Calculated properties

cubic In₂O₃ (space group Ia-3) in which Sn replaces 1.56% of the In atoms (4.8×10²⁰ cm⁻³), ordered array of neutral impurities, 6 nearest-neighbor O, pure host's r2SCAN lattice, local symmetry -3, spin-orbit coupling neglected by LAK on r2SCAN geometries (remark: not checked against measurements; another form is close in energy, and other methods may prefer it) -> zone-folding-corrected Fermi velocity ratio v_F(doped)/v_F(undoped band) 1, unfolded spectral weight at the Fermi wave vector k_F 99 %, proportion of the band's wavefunction weight on Sn sites at E = E_F 1.4 %, replaced-atom character of the undoped band at the Fermi surface 1.0 %
3C-SiC (F-43m) containing 3.0×10²¹ cm⁻³ of substitutional Sb_C (6.25% of the C sublattice), neutral dopants on a regular lattice, r2SCAN cell of the dopant-free crystal, SOC off by LAK on r2SCAN geometries (remark: not checked against measurements; the mass is rough, as the band is strongly mixed) -> zone-folding-corrected Fermi velocity ratio v_F(doped)/v_F(undoped band) 1.05
InGaZnO4 (R3m) with W on 11.1% of the Ga sites (1.4×10²¹ cm⁻³), crystal with Ga and Zn in separate layers, periodic array of neutral dopants, at the undoped r2SCAN lattice, site symmetry m, no spin-orbit coupling by HSE06 on r2SCAN geometries (remark: not checked against measurements; another form is close in energy, and other methods may prefer it) -> zone-folding-corrected Fermi velocity ratio v_F(doped)/v_F(undoped band) 1, unfolded spectral weight at the Fermi wave vector k_F 96 %, proportion of the band's wavefunction weight on W sites at E = E_F 2.4 %, replaced-atom character of the undoped band at the Fermi surface 1.8 %
2H-MoS2 (P63/mmc) with Ta on 2% of the Mo sites (3.7×10²⁰ cm⁻³), bulk layered crystal, periodic array of neutral dopants, at the undoped r2SCAN+rVV10 lattice, no spin-orbit coupling by TASK on r2SCAN+rVV10 geometries (remark: not checked against measurements) -> zone-folding-corrected Fermi velocity ratio v_F(doped)/v_F(undoped band) 0.98, unfolded spectral weight at the Fermi wave vector k_F 86 %, proportion of the band's wavefunction weight on Ta sites at E = E_F 3.1 %, replaced-atom character of the undoped band at the Fermi surface 1.4 %
heavily arsenic-doped 3C-SiC (F-43m) with 1.56% carbon-site substitution (7.6×10²⁰ cm⁻³), neutral dopants on a regular lattice, r2SCAN cell of the dopant-free crystal, SOC off by HSE06 on r2SCAN geometries (remark: not checked against measurements) -> zone-folding-corrected Fermi velocity ratio v_F(doped)/v_F(undoped band) 1.02, unfolded spectral weight at the Fermi wave vector k_F 92 %, proportion of the band's wavefunction weight on As sites at E = E_F 1.9 %, replaced-atom character of the undoped band at the Fermi surface 0.4 %
ZnO (space group P63mc) doped with 1.2×10²¹ cm⁻³ Si (2.78% of the Zn sublattice), neutral dopants on a regular lattice, r2SCAN cell of the dopant-free crystal, SOC off by TASK on r2SCAN geometries (remark: not checked against measurements) -> zone-folding-corrected Fermi velocity ratio v_F(doped)/v_F(undoped band) 0.99, unfolded spectral weight at the Fermi wave vector k_F 96 %, proportion of the band's wavefunction weight on Si sites at E = E_F 0.7 %, replaced-atom character of the undoped band at the Fermi surface 1.2 %
nitrogen-doped 4H-SiC (P6_3mc) with [N_C] = 7.6×10²⁰ cm⁻³ (1.56% of that sublattice), neutral dopant in a periodic supercell, quasi-cubic site with 4 Si neighbors, undoped r2SCAN lattice parameters, 3m site symmetry, without SOC by LAK on r2SCAN geometries (remark: not checked against measurements; another form is close in energy, and other methods may prefer it) -> zone-folding-corrected Fermi velocity ratio v_F(doped)/v_F(undoped band) 1, unfolded spectral weight at the Fermi wave vector k_F 96 %, proportion of the band's wavefunction weight on N sites at E = E_F 3.5 %, replaced-atom character of the undoped band at the Fermi surface 0.7 %
Sn-doped Ge (Fd-3m, 3.4×10²⁰ cm⁻³, 0.781 at.% substitutional Sn), periodic charge-neutral doping, pristine r2SCAN lattice constants, SOC not included, using the L-valley conduction band edge by TASK on r2SCAN geometries (remark: not checked against measurements) -> ratio of doped to pristine conduction band velocity where E_F would lie with one electron per dopant, corrected for the array's zone folding 1, spectral weight of the unfolded conduction band at the hypothetical E_F for n = N_dopant 99 %, Sn contribution to the conduction band at the energy reached by filling it with one electron per dopant 0.3 %, fraction of the conduction band on the replaced host atom prior to doping, at the filling level for one electron per dopant 0.8 %